Calculated properties

DFT-r2SCAN gives PdAu4 (space group C2/m) (remark: elastically unstable) a mass per unit volume of 17.4 g/cc. r2SCAN+U gives La2ZnNiO6 (space group C2/m) (remark: elastically unstable) a mass per unit volume of 7.19 g/cc. DFT-r2SCAN predicts that Eu2SiN3 (space group Cmce) has a mass per unit volume of 7.42 g/cc. DFT-r2SCAN gives Ag2Sb (space group C2/m) a mass per unit volume of 9.06 g/cc. r2SCAN+U predicts that La2MgVO6 (space group R-3) has a mass per unit volume of 6.26 g/cc. DFT-r2SCAN predicts that Sr4PdAg (space group C2/c) (remark: elastically unstable) has a mass per unit volume of 4.22 g/cc. DFT-r2SCAN predicts that La2Ni3 (space group Immm) has a mass per unit volume of 7.94 g/cc. DFT-r2SCAN predicts that Y5Pt3 (space group P63/mcm) has a mass per unit volume of 8.94 g/cc.